First-principles data

HSE06 run on SrYAgSe3 [Cmcm] (remark: without LO-TO splitting) finished: highest-frequency Γ mode without LO–TO splitting = 192 cm-1
r²SCAN+D3(BJ) run on trigonal selenium [No. 152], ε_[0001] = +3%, uniaxial finished: lattice parameter a = 4.236 Å, unit-cell edge length c = 5.171 Å, calculated density = 4.896 g/cm^3, mean nearest-neighbour (NN) spacing = 2.398 Å, minimum distance from Se to its nearest neighbors = 2.398 Å, first-shell Se bond distance (max.) = 2.398 Å; vs experiment: unstrained Se (hexagonal, P3121): density 4.8 g/cm³ (300 K); unstrained Se (γ, hexagonal, P3121): a = 4.36 Å